* NiAgIn [P3m1], lattice parameters set to NiCuIn values: LDA calculated band gap 0.00 eV